Calculated properties

bulk solid AsCl3, molecular solid, space group P212121, 4 formula units in the primitive cell | r²SCAN+rVV10//rev-vdW-DF2 (remark: the same calculation in rev-vdW-DF2 missed its lab check on differences between like compounds) | static sublimation energy (no vibrations): 59.6 kJ/mol | sublimation enthalpy at 298 K: 54.7 kJ/mol